Simulation summary

Li2TaNbO6 [R-3] / DFT-r2SCAN / hole mass (harmonic mean over directions): 1.723 m_e
monoclinic BeZn3O4 [Cm, #8] / SevenNet-l3i5 (machine-learned potential) / formation energy: -1.69 eV per atom